rhombohedral LaAuO2 (R-3m, No. 166), under an applied pressure of 4 GPa by mBJ -> theoretical band-gap energy 3.48 eV
hexagonal AgSn2 (P6_3/mmc, No. 194) by HSEsol -> theoretical band-gap energy 0.00 eV
triclinic Cd2Zn4Se4STe (P1, No. 1) by SCAN+rVV10 -> theoretical band-gap energy 1.48 eV
tetragonal Sr2CdO3 (I4/mmm, No. 139) by HSE06 hybrid DFT -> theoretical band-gap energy 2.87 eV
triclinic ordered SiSbTe0.5Se2.5 (P1, No. 1), under an applied pressure of 2 GPa by HSE06+D3(BJ) -> theoretical band-gap energy 0.71 eV
Sc4S3O4 (Amm2) by HSE06 hybrid DFT -> theoretical band-gap energy 2.65 eV
triclinic Sb2SnSe5 (P1, No. 1) by B3PW91 -> theoretical band-gap energy 2.12 eV
monoclinic Cs2SrMg2S4 (C2/m, No. 12), -0.8% (001) biaxial strain by GLLB-SC -> theoretical band-gap energy 5.68 eV
triclinic PCl2Br (P1, No. 1), at the lattice parameters of AsCl2Br by evGW0@r²SCAN -> theoretical band-gap energy 4.85 eV
monoclinic Si6GeCSn4 (C2, No. 5) by HISS (remark: doubtful) -> theoretical band-gap energy 0.42 eV
monoclinic silicon dioxide (SiO2) (C2, No. 5), -1.6% (010) biaxial strain by GW (G₀W₀@HSE06) -> theoretical band-gap energy 9.31 eV; vs lab value: unstrained SiO2 (hexagonal, P3121): band gap = 8.9 eV (direct)
monoclinic Cs2PbBr4 (C2/m, No. 12), -1% (010) biaxial strain by TM -> theoretical band-gap energy 2.88 eV
tetragonal Sc3Ir2Ga (P4/mmm, No. 123) by HSE06 hybrid DFT -> theoretical band-gap energy 0.00 eV
In3GaP2Sb2 (R3m), +3.6% biaxial strain in the (0001) plane by r2SCAN meta-GGA -> theoretical band-gap energy 0.00 eV
rhombohedral ordered Mg0.4Zn0.6S0.2Te0.8 (R3m, No. 160), +1% (11-20) biaxial strain by HSE06 hybrid DFT -> theoretical band-gap energy 2.01 eV
ScMgPt2Al (I-4m2) by optPBE-vdW -> theoretical band-gap energy 0.00 eV